Calculated properties

Within r2SCAN+rVV10, 1,3-diisopropylimidazol-2-ylidene adsorbed on amorphous Si3N4 surface with 4.3 NH2 nm⁻² and 4.3 NH nm⁻² (2.33 nm² of surface per supercell) (remark: one patch of a glass that a learned potential made; the slab has a lower form) is found to have a change in the cell's dipole moment on adsorption (positive if its positive end points outward) of 0.31 e Å, a ZPE correction to E_ads of 0.03 eV and a ΔS_ads^harm at 250 °C, 1 bar of -182 J/(mol K).
Within rev-vdW-DF2, the reaction Mo(NH2)F5* → Mo(NH2)F4* + F* on Mo/N-terminated β-Mo2N(001) is found to have a length of the breaking Mo-F bond in the transition state of 2.45 Å, an abs(ν_imag) at the TS, rigid slab of 218 cm⁻¹, a net atomic Bader charges summed over the adsorbate in the transition state of -1.59 e and a ZPVE correction to the forward barrier height of -0.02 eV.
interstitial carbon in the asymmetric (2 -3 5)/(-1 0 -1) boundary with 104° misorientation in MnP-structured NiSi (MLIP stability rank 133/147 (rank 1 most stable), solute coverage 0.79 atoms/nm²) was studied in r²SCAN (remark: not checked against measurements; may depend on the cell's size), where its segregation energy (segregated site minus most favorable site in bulk NiSi) equals 0.29 eV.
Within PBEsol + Boltzmann transport with a constant mean free path, ScPtGa (Pnma) (geometry optimized at the r²SCAN level, axis convention b < a < c) (remark: the same calculation in r2SCAN missed its lab check; so anisotropic that a polycrystal's value can lie far from the mean) is found to have an apparent Hall density at T = 295 K based on the magnitude of the average R_H of 8.29 ×10²² cm⁻³ and a Hall mobility per nm of mean free path at 295 K of 0.564 cm2/V·s.
Within r2SCAN+rVV10 with PBEsol's Born charges and ε∞, an anatase cell of 8 TiO2 units with 1 of its titanium atoms replaced by tin ((101)-oriented single-domain P-42m film, biaxial misfit strain u_m = 0%, crystal axes of parent anatase, 0 K, fixed-strain boundary conditions) (remark: this method missed its lab check) is found to have a mean static relative permittivity of 44.7, a static out-of-plane permittivity of 51.0, an ε_s along a of 55.1, a static relative permittivity along the b axis of 55.2 and a zero-frequency relative permittivity for E ∥ c of 23.8.
Within detailed balance with unit sticking on RPBE//rev-vdW-DF2, WCl4/W(110) (remark: the same calculation in rev-vdW-DF2 missed its lab check on binding energies) is found to have a log10 k_des (s⁻¹) at 200 °C of -16.3, a log10 k_des (s⁻¹) at 300 °C of -10.2 and a log10 k_des (s⁻¹) at 400 °C of -6.0.
Within r²SCAN, an O atom (bonded to 2 In and 1 Ga; 2.63 Å from the defect) at interstitial H (charge -1; as H on metal; nearest metals In at 1.8 Å, In at 2.0 Å, Ga at 2.1 Å, In at 2.6 Å and In at 3.5 Å) in a-In–Ga–Zn–O with cation ratio In:Ga:Zn = 4:2:3 (remark: such values missed their lab check; a learned potential made the glass; usually not the lowest form at this charge) is found to have a nuclear quadrupole coupling constant C_Q of ¹⁷O of 5.49 MHz and an EFG tensor asymmetry of 0.28.
A surface Al atom (bonded to 3 O, and to O of the adsorbate; 0.3 Å above the adsorbate-free surface's top heavy atom) beside intact adsorbed HCOOH on clean α-Al2O3(0001) surface (adsorbed at a surface density of 0.73 × 10¹⁴ per cm²) was studied in r2SCAN ΔSCF on r2SCAN+rVV10 geometries (remark: at best metastable, as a reacted form is lower), where its aluminum 2p3/2 core-electron binding energy shift (ΔCEBE) from the same level in the substrate equals -0.04 eV, its initial-state contribution to the Al 2p3/2 core-level shift relative to the substrate peak equals -0.50 eV and its final-state contribution to the Al 2p3/2 core-level shift relative to the substrate peak equals 0.46 eV.